GGA-PBEsol run on HfTa in Pm-3m, -2.25% biaxial strain in the (001) plane (remark: doubtful) finished: strain energy Es = 2.156 meV/atom